First-principles data

formula	space group	system	functional	result
monoclinic Hf2ZrN	C2/m, #12	-	mBEEF	DOS within ~0.4 eV of E_F 0.670 states/eV per atom
Zr2Ge	-	film with its surfaces parallel to the (100) planes, approx. thickness 10 Å, Ti instead of the outermost Zr	HSE06	computed E_g 0.00 eV
Mg2YCu2Ge2	R-3m	In substituting for Ge, 1 in 8	r2SCAN	a-axis length 4.251 Å; length of lattice vector c 24.39 Å; mean distance between the dopant and its 3 nearest neighbours 2.558 Å; lattice volume change on a per-atom basis 2.054 %
tetragonal ZrFe4Si2	P42/mnm, #136	(001)-oriented surface, 3.7 Å thin film	r2SCAN	total magnetic moment per atom 1.71 μB/atom